DFT results

Crystal, Theory, Remark, Result
a-Sc0.8Ti0.2O1.6 on 4H-SiC, r2SCAN meta-GGA, a learned potential made the glass, ρ (insulator) 3.59 g/cm^3; insulator's high-frequency relative permittivity ε∞ 4.29
SrO (100) [Fm-3m] covered by YNbO4 (010) [C2/c], r2SCAN+rVV10, -, work of separation W_sep 1.09 J m-2; minimum atom–atom distance between film and substrate 2.33 angstrom; interface dipole 2.50 eV
ZnSb2O6 (100) [P42/mnm] covered by NbP (001) [I41md], r2SCAN+rVV10 with HSE06 band edges, this method failed a lab check: a barrier's change between two metals on one substrate, n-SBH -0.471 eV; p-SBH 3.28 eV
Si3N4 (11-20) [P63/m]/AgScO2 (0001) [R-3m] heterostructure, r2SCAN+rVV10 with HSE06 band edges, -, valence band offset Ev(Si3N4) − Ev(AgScO2) -1.77 eV; conduction band offset Ec(Si3N4) − Ec(AgScO2) 0.503 eV